First-principles data

ordered Sc₀.₂₅Ga₀.₅Al₀.₂₅N (P4mm) was studied in TPSS (remark: doubtful), where its mean electron mass equals 0.27 m_e.